DFT results

With DFT (r2SCAN), we obtain for HfNb2VO8 (hafnium niobium vanadium oxide) (P2/m) a calculated bandgap energy of 0.0 eV. Calculations on a sheet of NbMo2ReS8 (Pm) (1 layer) with PBE+D3(BJ) yield a calculated bandgap energy of 1.2 eV. With rev-vdW-DF2, we obtain for an isolated sheet of GST124 (R3m) (thickness 1 layer) a calculated bandgap energy of 0.4 eV. With revPBE, we obtain for a (11-20)-oriented surface of Y2CH2 (P-3m1) (5.4-Å-thick slab) a calculated bandgap energy of 0.0 eV.